Computed values

DFT-r2SCAN run on orthorhombic Y₂CoNi [Amm2] finished: bulk modulus B = 68 GPa
r2SCAN+rVV10 run on trigonal Nb₃Se₄S₂ [P3m1] finished: Nb 4d orbital occupancy per atom = 4.0, Se 4p orbital occupancy per atom = 4.3, normalized first moment of the occupied Se 4p projected density of states about EF = -2.92 eV, S 3p orbital occupancy per atom = 4.4, normalized first moment of the occupied S 3p projected density of states about EF = -3.19 eV
DFT-r2SCAN run on tetragonal Sc₂Rh₅ZnGe₂ [P4/mbm] finished: plasma frequency = 2.78 eV, rms band velocity at the Fermi level = 4.91 ×10⁵ m/s, ρ0λ product = 32.5 ×10⁻¹⁶ Ω m², min. plasma freq. = 1.75 eV, highest plasma frequency ωp in any direction = 4.13 eV, ρ × λ (best axis) = 15.2 ×10⁻¹⁶ Ω m²
DFT-r2SCAN run on tetragonal Sr₂CaGeO [P4/mmm] finished: real dielectric function ε1(633 nm) = 8.9, absorptive part ε2 of the complex permittivity for 633 nm light = 8.8
DFT-r2SCAN run on tetragonal Sr₂ScRh₄Sb₃ [P-4m2] finished: Sc 3d orbital occupancy per atom = 1.8, normalized first moment of the occupied Sc 3d projected density of states about EF = -2.29 eV, Rh 4d orbital occupancy per atom = 8.6, normalized first moment of the occupied Rh 4d projected density of states about EF = -2.52 eV, Sb 5s orbital occupancy per atom = 1.6, normalized first moment of the occupied Sb 5s projected density of states about EF = -10.21 eV
r2SCAN+rVV10 run on monoclinic CsAcMnTe₃ [P2₁/m] finished: energy above the ground-state hull = 43 meV per atom, cohesive energy per atom = 3.96 eV atom⁻¹, ρ = 5.18 g/cm³, formation energy E_f calculated with spin–orbit coupling (SOC) = -1.356 eV atom⁻¹
DFT-r2SCAN run on tetragonal Zr₅TaSi₄ [P4/m] finished: unscreened intraband plasma energy = 3.68 eV, energy of the lowest plasmon mode = 18.25 eV, solar absorptance of an opaque sample = 47 %, daylight transmittance of a 10 nm film = 26 %, hyperbolic bandwidth = 0.00 eV, mean imaginary part of the interband dielectric function from 800 to 2500 nm = 28
DFT-r2SCAN run on cubic Ni₂CuAl [Fm-3m] finished: Ni 3d contribution to N(EF) in states per eV per Ni atom = 0.64, Cu 3d contribution to N(EF) in states per eV per Cu atom = 0.12, Al 3p contribution to N(EF) in states per eV per Al atom = 0.38
r2SCAN+rVV10 run on NbTeSe4 [C2/c] finished: first-neighbor distance r(Se–Se) = 2.58 Å, distance between the nearest niobium and selenium atoms = 2.62 Å, distance between the nearest tellurium and selenium atoms = 2.83 Å
r2SCAN+U run on tetragonal SrBiMn₂O₆ [I4mm] finished: cell volume per atom = 11.7 Å^3/atom
r2SCAN+rVV10 run on C3H3NO2S2 [P21/c] finished: formation energy from the elements = -0.02 eV atom⁻¹
DFT-r2SCAN run on orthorhombic NaYb(CO₃)₂ [Pmc2₁] finished: O 2p orbital occupancy per atom = 4.7, centre of gravity of the occupied O 2p states with respect to the top of the valence band = -3.29 eV
DFT-r2SCAN run on orthorhombic BaCaPdSi₃ [Fmmm] finished: unscreened intraband plasma energy = 3.05 eV, smallest principal Drude plasma energy ħω_p = 1.71 eV, energy of the lowest plasmon mode = 12.26 eV, solar absorptance of an opaque sample = 56 %, daylight transmittance of a 10 nm film = 45 %, hyperbolic bandwidth = 0.00 eV
DFT-r2SCAN run on orthorhombic CaPt₂Au₁₀ [Fmmm] finished: imaginary part of the interband dielectric function at 3 eV = 11, imaginary part of the interband dielectric function at 5 eV = 5.5
DFT-r2SCAN run on monoclinic PdGeSb [P2₁/c] finished: imaginary part of the interband dielectric function at 0.5 eV = 35, imaginary part of the interband dielectric function at 0.75 eV = 35, imaginary part of the interband dielectric function at 1 eV = 35, imaginary part of the interband dielectric function at 1.25 eV = 34, imaginary part of the interband dielectric function at 1.5 eV = 32, imaginary part of the interband dielectric function at 2 eV = 36
DFT-r2SCAN run on hexagonal Sc₆GaSn₂ [P-62m] finished: total spin moment (SOC included) = 5.12 μB per formula unit
DFT-r2SCAN run on CsFeVSe3 [P21/m] finished: net magnetic moment μ = 0.33 μ_B/atom
r2SCAN+SOC run on orthorhombic Tl₂Cd₂(SO₄)₃ finished: magnitude of the valence-band spin splitting = 2 meV, spin-splitting energy ΔE (CB) = 9 meV
r2SCAN+rVV10 run on monoclinic AgBiSnTe₃ [P2₁/m] finished: principal component of the electric field gradient at the silver site = -2.60 ×10²¹ V/m², Ag quadrupolar asymmetry parameter ηQ = 0.35, principal component of the electric field gradient at the bismuth site = 3.75 ×10²¹ V/m², Bi quadrupolar asymmetry parameter ηQ = 0.35, magnitude of the Bi quadrupole coupling constant = 38.3 MHz, highest-frequency Bi NQR line = 6.32 MHz
DFT-r2SCAN run on trigonal Ba₃SrSi₂O₈ [P-3m1] finished: elastic stiffness C11 = 138 GPa, elastic stiffness C12 = 51.8 GPa, elastic stiffness C13 = 52.1 GPa, elastic stiffness C33 = 147 GPa, elastic stiffness C44 = 45.7 GPa, elastic stiffness C14 = -18.1 GPa
DFT-r2SCAN run on tetragonal Ca₅AuSn₄ [P4/mmm] finished: formation energy from the elements = -0.72 eV atom⁻¹
DFT-r2SCAN run on tetragonal Mn₂CoInN [P4/mmm] finished: reflectivity (450 nm) = 44 %, reflectivity (550 nm) = 46 %, reflectivity (633 nm) = 48 %, reflectivity (650 nm) = 49 %
DFT-r2SCAN run on trigonal BiPt₂O₆ [P-31m] finished: shear modulus = 63.9 GPa, E = 167 GPa, Poisson coefficient = 0.31, ρ = 10.1 g/cm³, K = 134 GPa, elastic anisotropy (universal index) = 0.80
DFT-r2SCAN run on hexagonal Zr₆NiSi₂ [P-62m] finished: principal component of the electric field gradient at the nickel site = 8.70 ×10²¹ V/m², Ni quadrupolar asymmetry parameter ηQ = 0.00, magnitude of the Ni quadrupole coupling constant = 34.1 MHz, highest-frequency Ni NQR line = 17.0 MHz, principal component of the electric field gradient at the silicon site = 2.00 ×10²¹ V/m², Si quadrupolar asymmetry parameter ηQ = 0.00
r2SCAN+rVV10 run on rhombohedral PtTe₂ [R-3m] finished: real dielectric function ε1(633 nm) = 11, absorptive part ε2 of the complex permittivity for 633 nm light = 20
DFT-HSE06 run on trigonal TlSrMnCl₆ [P-3] finished: maximum magnitude of the atomic-sphere moment μ(Mn) = 4.37 Bohr magnetons
DFT-r2SCAN run on cubic YMgCuAu [F-43m] finished: density of states at the Fermi energy including spin-orbit interaction = 0.55 per eV per atom
DFT-r2SCAN run on hexagonal Sc₆PtSn₂ [P-62m] finished: bulk modulus B = 79 GPa
DFT-r2SCAN run on HfZr2NiRh2In3 [Amm2] finished: elastic stiffness C44 = 56.5 GPa, elastic stiffness C55 = 80.9 GPa, elastic stiffness C66 = 84.0 GPa
DFT-r2SCAN run on tetragonal Rb₂TlPuO₆ [I4/mmm] finished: net magnetic moment μ = 0.00 μ_B/atom
DFT-r2SCAN run on hexagonal BaSrIn₂Sn₂ [P6₃/mmc] finished: formation energy from the elements = -0.65 eV atom⁻¹
r2SCAN+rVV10 run on monoclinic C₄H₄N₆O₄ [P2₁/c] finished: N 2p orbital occupancy per atom = 3.1, centre of gravity of the occupied N 2p states with respect to the top of the valence band = -5.30 eV